Calculated properties

DFT (r2SCAN) run on Si dangling bond (backed by two C and one N) with added SH near the interface of nitrided SiO2 on 4H-SiC(11-20), distance 0.7 Å from interface 2 into 4H-SiC (remark: one site in one model; this method missed its lab check) finished: S–H bond length in charge state 0 = 1.348 Å, S-H stretch harmonic vibrational frequency in the 0 charge state = 2566 1/cm, anharmonic S-H stretch wavenumber, charge state 0 = 2423 1/cm, harmonic ν̃(S–D) for defect charge 0 = 1842 1/cm, anharmonically corrected S-D stretch wavenumber for charge state 0 = 1769 1/cm